DFT results

B2AsSb (P-4m2), +2% (100) biaxial strain
functional: PBEsol
lattice constant c: 5.121 Å
density: 5.585 g/cm³
mean distance to the nearest neighbour: 2.159 Å
shortest distance from Sb to its first shell of neighbours: 2.243 Å
longest distance from Sb to its first shell of neighbours: 2.262 Å
strain normal to the (100) plane: -0.578 %